Simulation summary

- clean Co(0001), surface Co atom (bonded to H and 9 Co, and to Si of the adsorbate; 0.1 Å above the adsorbate-free surface's top heavy atom; one of 2 alike) beside the adsorbed product of the step SiH3(NiPr2) → SiH3* + NiPr2*, adsorbed at a surface density of 1.19 × 10¹⁴ per cm²: r2SCAN+rVV10 (remark: the product may have lower forms) bond length Co-H 1.65 Å, shortest bond length Co-Co 2.43 Å, longest bond length Co-Co 2.58 Å, bond length Co-Si (to the adsorbate) 2.27 Å